First-principles data

| Compound | Symmetry | System | Theory | Remark | Change in rigid work of separation per V atom relative to the pure crystal [eV] | Maximum traction under rigid separation [GPa] | Peak traction change Δσ_max/σ_max,0 relative to the pure crystal [%] |
|---|---|---|---|---|---|---|---|
| Al | Fm3̄m | cleavage along a (111) plane doped with V at Al sites, V coverage 3.63 atoms nm⁻² or 1 per 4 primitive 1×1 cells, no net cell charge, cleavage through a 2.30 Å interlayer gap | r2SCAN | not checked against measurements | 0.40 | 15.2 | 12.0 |
| Cu | Fm3̄m | cleavage along a (111) plane doped with V at Cu sites, V coverage 4.52 atoms nm⁻² or 1 per 4 primitive 1×1 cells, no net cell charge, cleavage through a 2.06 Å interlayer gap | r2SCAN | not checked against measurements | 0.19 | 23.1 | 3.9 |